## elementary step acac* + CH3OH* -> Hacac* + CH3O* on the Ru(0001) surface, Hacac: acetylacetone (enol), acac: acetylacetonate
rev-vdW-DF2 results
remark: not checked against measurements
ΔEr (each adsorbed species calculated separately): -0.11 eV

## dissociation step *CH3CH2C(O)CCHCCHCH → *CH3CH2C(O)CCHC + *C2H2 on the (110) facet of Mo
rev-vdW-DF2 results
remark: not checked against measurements
ΔEr (each adsorbed species calculated separately): -0.58 eV

## amorphous SiO2 with a methylated surface, used as a model of SiOCH, having 2.8 Si-CH3 and 1.4 OH per square nanometer, reaction OH* + CF3COOH → O2CCF3* + H2O, 1.45 nm² supercell
r2SCAN+rVV10 results
remark: not checked against measurements; one patch of a glass that a learned potential made; the slab may have a lower form
energy of the adsorbed products relative to the separated reactants: -0.42 eV
energy of the separated products relative to the separated reactants: -0.03 eV
desorption energy E_des of the gas-phase product: 0.40 eV

## clean W(110), reaction [C5H4N]* + Hf(NMe2)4 → NMe2* + [C5H4N]Hf(NMe2)3* (Hf(NMe2)4 = tetrakis(dimethylamido)hafnium) at a full inhibitor layer of pyridine (bound by pyridine → C5H4N* + ½ H2; 4.7 per nm²), less one molecule per cell,, 1.48 nm² supercell
optB88-vdW//r2SCAN+rVV10 results
remark: not checked against measurements
energy of the adsorbed products relative to the separated reactants: -0.05 eV